Simulation summary

amorphous form of Ga$_{2}$O$_{3}$, O atom (bonded to 4 Ga at 1.91 to 2.14 Å), quenched structure 5, no defects / HSE06 on r2SCAN geometries (remark: such values missed their lab check; a learned potential made the glass) / oxygen-17 quadrupolar coupling C_Q 2.74 MHz
amorphous phase of In-Ga-Zn-O with 3:2:1 cation stoichiometry, O atom (neighbours Ga at 1.93 Å (which has 4 O), In at 2.18 Å (6 O), In at 2.26 Å (4 O), In at 2.27 Å (6 O); 2.56 Å from the defect) at an O vacancy (charge 0; the missing O was bonded to 2 In and 1 Ga; nearest metals In at 1.5 Å, In at 1.8 Å, Ga at 2.2 Å, In at 3.6 Å and Ga at 3.7 Å) / HSE06 on r2SCAN geometries (remark: such values missed their lab check; a learned potential made the glass; the structure isn't a minimum in HSE06) / oxygen-17 quadrupolar coupling C_Q -3.67 MHz / EFG tensor asymmetry 0.86
amorphous In-Ga oxide (In:Ga = 1:5), O atom (bonded to 3 Ga; 3.79 Å from the defect) at interstitial H (charge +1; as a hydroxyl; nearest metals Ga at 2.4 Å, Ga at 2.5 Å, Ga at 2.6 Å, Ga at 2.8 Å and Ga at 3.1 Å) / LAK on r2SCAN geometries (remark: such values missed their lab check; a learned potential made the glass; includes a lasting rearrangement of the glass) / oxygen-17 quadrupolar coupling C_Q 6.33 MHz
amorphous In-Zn-O with In:Zn = 1:5, O atom (bonded to 2 In and 1 Zn; 3.46 Å from the defect) at interstitial H (charge -1; as a hydroxyl; nearest metals Zn at 2.5 Å, Zn at 2.5 Å, Zn at 2.5 Å, Zn at 2.6 Å and Zn at 3.1 Å) / LAK on r2SCAN geometries (remark: such values missed their lab check; a learned potential made the glass; it may ionize in a larger cell; metals trap two of the electrons, and in HSE06 such forms are almost never as stable as charge +1) / oxygen-17 quadrupolar coupling C_Q 4.00 MHz
amorphous Ga-Zn oxide (Ga:Zn = 5:1), O atom (bonded to 3 Ga; 2.06 Å from the defect) at an O vacancy (charge +2; the missing O was bonded to 3 Ga; nearest metals Ga at 1.8 Å, Ga at 1.9 Å, Ga at 2.6 Å, Ga at 3.2 Å and Ga at 3.3 Å) / HSE06 on r2SCAN geometries (remark: such values missed their lab check; a learned potential made the glass; includes a lasting rearrangement of the glass) / oxygen-17 quadrupolar coupling C_Q 6.08 MHz
amorphous phase of In-Ga-Zn-O with 2:3:1 cation stoichiometry, O atom (bonded to 2 In and 1 Ga; 2.77 Å from the defect) at an O vacancy holding one H (charge +1; as H on metal; the missing O was bonded to 2 In, 1 Ga and 1 Zn; nearest metals Ga at 2.1 Å, In at 2.2 Å, Zn at 2.3 Å, In at 2.9 Å and Ga at 3.5 Å) / LAK on r2SCAN geometries (remark: such values missed their lab check; a learned potential made the glass) / oxygen-17 quadrupolar coupling C_Q 4.93 MHz
amorphous In-Ga oxide (In:Ga = 3:1), O atom (bonded to 2 In and 1 Ga; 3.62 Å from the defect) at an O vacancy (charge +2; the missing O was bonded to 2 In and 2 Ga; nearest metals Ga at 2.2 Å, Ga at 2.3 Å, In at 2.3 Å, In at 2.4 Å and Ga at 3.6 Å) / LAK on r2SCAN geometries (remark: such values missed their lab check; a learned potential made the glass) / oxygen-17 quadrupolar coupling C_Q 4.78 MHz
amorphous phase of In-Ga-Zn-O with 5:1:6 cation stoichiometry, O atom (bonded to 4 Zn; 2.63 Å from the defect) at an O vacancy holding one H (charge +1; as H on metal; the missing O was bonded to 2 In and 2 Zn; nearest metals Zn at 1.7 Å, In at 2.0 Å, In at 2.6 Å, Zn at 2.8 Å and Zn at 3.0 Å) / r2SCAN (remark: such values missed their lab check; a learned potential made the glass) / oxygen-17 quadrupolar coupling C_Q -2.28 MHz / EFG tensor asymmetry 0.30
amorphous Ga-Zn oxide (Ga:Zn = 1:1), O atom (bonded to 2 Ga and 1 Zn at 1.84 to 2.00 Å), defect-free, quenched sample 5 / HSE06 on r2SCAN geometries (remark: such values missed their lab check; a learned potential made the glass) / oxygen-17 quadrupolar coupling C_Q 4.50 MHz
a-InGaZnO$_{4}$ (cooling rate 3 K/ps), O atom (neighbours Zn at 1.89 Å (which has 4 O), Zn at 1.95 Å (5 O), Zn at 2.05 Å (3 O), In at 2.11 Å (4 O); 2.52 Å from the defect) at an O vacancy holding one H (charge +1; as H on metal; the missing O was bonded to 2 In and 2 Zn; nearest metals Zn at 1.9 Å, In at 2.0 Å, Zn at 2.3 Å, In at 2.4 Å and Ga at 3.4 Å) / HSE06 on r2SCAN geometries (remark: such values missed their lab check; a learned potential made the glass) / oxygen-17 quadrupolar coupling C_Q -3.44 MHz / EFG tensor asymmetry 0.72
amorphous phase of In-Ga-Zn-O with 3:1:1 cation stoichiometry, O atom (bonded to 2 In and 2 Ga; to 1 In and 2 Ga without the defect; 3.38 Å from the defect) at interstitial H (charge -1; as a hydroxyl; nearest metals Zn at 2.5 Å, In at 2.6 Å, In at 2.6 Å, Ga at 2.6 Å and In at 2.9 Å) / r2SCAN (remark: such values missed their lab check; a learned potential made the glass; metals trap two of the electrons, and in HSE06 such forms are almost never as stable as charge +1; includes a lasting rearrangement of the glass; the sign means little, as η is near 1) / oxygen-17 quadrupolar coupling C_Q 4.05 MHz / EFG tensor asymmetry 0.95
amorphous In-Ga-O with In:Ga = 1:2, O atom (bonded to 1 In and 2 Ga; 3.83 Å from the defect) at an O vacancy (charge +2; the missing O was bonded to 1 In and 2 Ga; nearest metals Ga at 1.7 Å, Ga at 2.0 Å, In at 2.5 Å, Ga at 3.0 Å and Ga at 3.0 Å) / HSE06 on r2SCAN geometries (remark: such values missed their lab check; a learned potential made the glass) / oxygen-17 quadrupolar coupling C_Q 5.08 MHz
amorphous In-Ga-Zn oxide (In:Ga:Zn = 3:1:2), O atom (bonded to 2 In and 2 Zn; 3.24 Å from the defect) at interstitial H (charge +1; as a hydroxyl; nearest metals Zn at 2.3 Å, Zn at 2.5 Å, Zn at 2.8 Å, Ga at 3.1 Å and Zn at 3.1 Å) / r2SCAN (remark: such values missed their lab check; a learned potential made the glass; the sign means little, as η is near 1) / oxygen-17 quadrupolar coupling C_Q -1.76 MHz / EFG tensor asymmetry 0.91
amorphous Ga-Zn-O with Ga:Zn = 1:5, O atom (bonded to 1 Ga and 3 Zn; 3.39 Å from the defect) at an O vacancy (charge +2; the missing O was bonded to 1 Ga and 3 Zn; nearest metals Zn at 2.3 Å, Zn at 2.4 Å, Zn at 2.5 Å, Ga at 3.1 Å and Zn at 3.4 Å) / LAK on r2SCAN geometries (remark: such values missed their lab check; a learned potential made the glass; includes a lasting rearrangement of the glass) / oxygen-17 quadrupolar coupling C_Q 1.62 MHz
amorphous phase of In-Ga-Zn-O with 2:1:3 cation stoichiometry, O atom (bonded to 4 In; 3.62 Å from the defect) at an O vacancy holding one H (charge +1; as H on metal; the missing O was bonded to 1 In and 2 Zn; nearest metals Zn at 1.8 Å, In at 2.0 Å, Zn at 2.6 Å, Zn at 3.4 Å and Zn at 3.4 Å) / HSE06 on r2SCAN geometries (remark: such values missed their lab check; a learned potential made the glass) / oxygen-17 quadrupolar coupling C_Q -3.67 MHz
amorphous In-Zn-O with In:Zn = 2:1, O atom (bonded to 4 In; 3.68 Å from the defect) at an O vacancy (charge 0; the missing O was bonded to 3 In; nearest metals In at 1.6 Å, In at 2.0 Å, In at 2.4 Å, Zn at 3.1 Å and In at 3.5 Å) / HSE06 on r2SCAN geometries (remark: such values missed their lab check; a learned potential made the glass) / oxygen-17 quadrupolar coupling C_Q -1.38 MHz
amorphous In-Ga-Zn oxide (In:Ga:Zn = 2:1:1), O atom (bonded to 1 In and 3 Zn; 3.33 Å from the defect) at interstitial H (charge +1; as a hydroxyl; nearest metals Zn at 2.5 Å, In at 2.6 Å, Zn at 2.7 Å, Ga at 2.9 Å and Zn at 2.9 Å) / r2SCAN (remark: such values missed their lab check; a learned potential made the glass; includes a lasting rearrangement of the glass) / oxygen-17 quadrupolar coupling C_Q -1.25 MHz / EFG tensor asymmetry 0.22
amorphous phase of In-Ga-Zn-O with 1:4:1 cation stoichiometry, O atom (bonded to 2 Ga and 1 Zn at 1.82 to 1.94 Å), quenched structure 6, no defects / r2SCAN (remark: such values missed their lab check; a learned potential made the glass) / oxygen-17 quadrupolar coupling C_Q 5.51 MHz / EFG tensor asymmetry 0.36
amorphous In-Ga-Zn oxide (In:Ga:Zn = 1:2:1), O atom (bonded to 2 In and 2 Ga; 2.42 Å from the defect) at an O vacancy (charge +2; the missing O was bonded to 2 Ga and 2 Zn; nearest metals Ga at 2.1 Å, Zn at 2.2 Å, Zn at 2.5 Å, Ga at 2.6 Å and Ga at 3.4 Å) / LAK on r2SCAN geometries (remark: such values missed their lab check; a learned potential made the glass) / oxygen-17 quadrupolar coupling C_Q -3.33 MHz
amorphous phase of In-Ga-Zn-O with 10:1:1 cation stoichiometry, O atom (bonded to 3 In and 1 Zn; 2.46 Å from the defect) at an O vacancy (charge +2; the missing O was bonded to 3 In and 1 Zn; nearest metals In at 2.0 Å, Zn at 2.2 Å, In at 2.2 Å, In at 2.9 Å and Zn at 3.1 Å) / r2SCAN (remark: such values missed their lab check; a learned potential made the glass; includes a lasting rearrangement of the glass) / oxygen-17 quadrupolar coupling C_Q 3.44 MHz / EFG tensor asymmetry 0.89
amorphous In-Zn-O with In:Zn = 1:3, O atom (bonded to 2 In and 2 Zn; to 3 In and 2 Zn without the defect; 2.79 Å from the defect) at an O vacancy with one H 3.4 Å away (charge -1; as H on metal; the missing O was bonded to 3 In and 1 Zn; the metals nearest to the vacant site are In at 1.7 Å, Zn at 2.0 Å, Zn at 2.2 Å, Zn at 2.7 Å and Zn at 3.0 Å) / r2SCAN (remark: such values missed their lab check; a learned potential made the glass; it may ionize in a larger cell; metals trap two of the electrons, and in HSE06 such forms are almost never as stable as charge +1) / oxygen-17 quadrupolar coupling C_Q 2.88 MHz / EFG tensor asymmetry 0.64
amorphous In-Ga-Zn oxide (In:Ga:Zn = 2:1:2), O atom (bonded to 1 In, 1 Ga and 2 Zn; to 1 Ga and 2 Zn without the defect; 3.21 Å from the defect) at an O vacancy holding one H (charge +1; as H on metal; the missing O was bonded to 1 In and 3 Zn; nearest metals Zn at 1.9 Å, Zn at 2.3 Å, Zn at 2.5 Å, In at 2.8 Å and Zn at 3.8 Å) / LAK on r2SCAN geometries (remark: such values missed their lab check; a learned potential made the glass) / oxygen-17 quadrupolar coupling C_Q 2.44 MHz
amorphous In-Ga-Zn oxide (In:Ga:Zn = 4:1:1), O atom (bonded to 2 In and 1 Ga; 3.92 Å from the defect) at an O vacancy (charge 0; the missing O was bonded to 4 In; nearest metals In at 1.8 Å, In at 2.0 Å, In at 2.4 Å, In at 2.7 Å and In at 3.6 Å) / r2SCAN (remark: such values missed their lab check; a learned potential made the glass; it may ionize in a larger cell) / oxygen-17 quadrupolar coupling C_Q 3.74 MHz / EFG tensor asymmetry 0.53
amorphous phase of In-Ga-Zn-O with 1:3:6 cation stoichiometry, O atom (bonded to 1 In, 1 Ga and 2 Zn; to 1 Ga and 2 Zn without the defect; 3.92 Å from the defect) at interstitial H (charge -1; as H on metal; nearest metals Zn at 1.7 Å, Zn at 1.8 Å, Zn at 1.9 Å, Zn at 2.4 Å and Ga at 3.1 Å) / LAK on r2SCAN geometries (remark: such values missed their lab check; a learned potential made the glass; usually not the lowest form at this charge; includes a lasting rearrangement of the glass) / oxygen-17 quadrupolar coupling C_Q -3.01 MHz
amorphous In-Ga-O with In:Ga = 2:1, O atom (bonded to 2 In and 2 Ga at 1.88 to 2.45 Å), quenched structure 7, no defects / r2SCAN (remark: such values missed their lab check; a learned potential made the glass) / oxygen-17 quadrupolar coupling C_Q -2.09 MHz / EFG tensor asymmetry 0.42
amorphous phase of In-Ga-Zn-O with 1:1:2 cation stoichiometry, O atom (bonded to 2 In and 2 Zn; 2.46 Å from the defect) at an O vacancy with one H 2.1 Å away (charge -1; as H on metal; the missing O was bonded to 1 Ga and 3 Zn; the metals nearest to the vacant site are Ga at 1.5 Å, Zn at 1.7 Å, Zn at 1.8 Å, Zn at 2.0 Å and Zn at 3.3 Å) / r2SCAN (remark: such values missed their lab check; a learned potential made the glass; it may ionize in a larger cell; metals trap two of the electrons, and in HSE06 such forms are almost never as stable as charge +1) / oxygen-17 quadrupolar coupling C_Q 1.89 MHz / EFG tensor asymmetry 0.61
amorphous In-Zn-O with In:Zn = 5:1, O atom (bonded to 3 In and 1 Zn; 2.74 Å from the defect) at an O vacancy with one H 3.7 Å away (charge -1; as H on metal; the missing O was bonded to 3 In; the metals nearest to the vacant site are In at 1.9 Å, In at 2.0 Å, In at 2.4 Å, In at 2.7 Å and Zn at 4.0 Å) / LAK on r2SCAN geometries (remark: such values missed their lab check; a learned potential made the glass; the structure isn't a minimum in HSE06; it may ionize in a larger cell; metals trap two of the electrons, and in HSE06 such forms are almost never as stable as charge +1) / oxygen-17 quadrupolar coupling C_Q 2.06 MHz
amorphous In-Zn-O with In:Zn = 1:2, O atom (bonded to 1 In and 3 Zn; 3.30 Å from the defect) at interstitial H (charge -1; as a hydroxyl; nearest metals Zn at 2.2 Å, Zn at 2.2 Å, Zn at 2.6 Å, In at 2.7 Å and In at 2.9 Å) / LAK on r2SCAN geometries (remark: such values missed their lab check; a learned potential made the glass; it may ionize in a larger cell; metals trap two of the electrons, and in HSE06 such forms are almost never as stable as charge +1) / oxygen-17 quadrupolar coupling C_Q -1.38 MHz
amorphous Ga-Zn-O with Ga:Zn = 2:1, O atom (bonded to 3 Ga; 3.93 Å from the defect) at an O vacancy (charge 0; the missing O was bonded to 2 Ga and 1 Zn; nearest metals Ga at 1.4 Å, Ga at 1.7 Å, Zn at 2.1 Å, Ga at 3.5 Å and Ga at 3.8 Å) / LAK on r2SCAN geometries (remark: such values missed their lab check; a learned potential made the glass) / oxygen-17 quadrupolar coupling C_Q 5.12 MHz
amorphous In-Zn-O with In:Zn = 1:1, O atom (bonded to 3 In and 1 Zn; 2.43 Å from the defect) at an O vacancy with one H 4.6 Å away (charge -1; as H on metal; the missing O was bonded to 3 In and 1 Zn; the metals nearest to the vacant site are In at 1.7 Å, In at 2.3 Å, In at 2.5 Å, In at 2.5 Å and Zn at 3.5 Å) / r2SCAN (remark: such values missed their lab check; a learned potential made the glass; it may ionize in a larger cell; metals trap two of the electrons, and in HSE06 such forms are almost never as stable as charge +1) / oxygen-17 quadrupolar coupling C_Q -1.40 MHz / EFG tensor asymmetry 0.37
amorphous In-Ga-O with In:Ga = 1:1, O atom (bonded to 3 In and 1 Ga; 2.36 Å from the defect) at an O vacancy (charge +2; the missing O was bonded to 1 In and 2 Ga; nearest metals Ga at 2.2 Å, Ga at 2.3 Å, In at 2.5 Å, Ga at 2.8 Å and Ga at 3.6 Å) / r2SCAN (remark: such values missed their lab check; a learned potential made the glass; the sign means little, as η is near 1) / oxygen-17 quadrupolar coupling C_Q 3.41 MHz / EFG tensor asymmetry 0.97
amorphous Ga-Zn-O with Ga:Zn = 1:2, O atom (bonded to 4 Zn; 3.66 Å from the defect) at an O vacancy holding two H (charge +2; as one H on metal and a hydroxyl; the missing O was bonded to 1 Ga and 3 Zn; nearest metals Zn at 1.7 Å, Zn at 2.0 Å, Zn at 2.9 Å, Ga at 3.0 Å and Zn at 3.1 Å) / r2SCAN (remark: such values missed their lab check; a learned potential made the glass; includes a lasting rearrangement of the glass; the sign means little, as η is near 1) / oxygen-17 quadrupolar coupling C_Q -2.21 MHz / EFG tensor asymmetry 0.96